amorphous InGaZnO4 (a-InGaZnO4), Ga atom (bonded to 4 O; 2.85 Å from the defect) at an O vacancy holding one H (charge +1; as H on metal; the missing O was bonded to 2 Ga and 1 Zn; nearest metals Ga at 1.8 Å, Zn at 2.0 Å, Ga at 2.8 Å, Zn at 3.2 Å and In at 3.3 Å) by r²SCAN (remark: not checked against measurements; a learned potential made the glass; without the cell's charged background, about 0.2 eV higher per unit of positive charge; with the core hole its sign may differ) -> initial-state contribution to the Ga 1s binding energy shift from the average over Ga atoms in the defect-free film -0.06 eV, Ga 1s binding energy shift in the initial-state approximation, relative to the same atom without the defect -0.16 eV